DFT results

Formula, Symmetry, Case, Method, Remark, Result
CaBiO3, "P2_1/c, #14", -, r2SCAN+D3(BJ), -, E_form -2.06 eV atom⁻¹
V4W3, "I4/mmm, #139", "neutral vacancy on the vanadium sublattice (v(V)) (site 2 of 2), periodic cell with 35 atoms", r2SCAN meta-GGA, -, average displacement of first-nearest-neighbor atoms away from the defect site -0.071 Å; max. displacement of host atoms 0.085 Å
La2RhSi3, "P6/mmm, #191", "neutral N interstitial defect (N(i)), relative to the pure elements, supercell of 24 atoms", SevenNet-0 (machine-learned potential), -, formation enthalpy -0.49 eV
SnSeTe (110), "C2/m, #12", d_slab = 11.4 Å, DFT (PBEsol), -, work function Φ 4.72 eV
Sc2BiTe, "C2/m, #12", -, r2SCAN meta-GGA, -, K0 64 GPa
AgCuF3 (001), "Pnma, #62", d_slab = 11.0 Å, AM05, doubtful, magnetic moment 0.04 μ_B/atom
BeZnS2, Pna21, "Sb substituting for Zn, 1 in 8", r2SCAN meta-GGA, -, ΔE_sub 4.10 eV
GaAlS2Se, Cmc21, -, HSE06+D3, -, calculated energy band gap 2.42 eV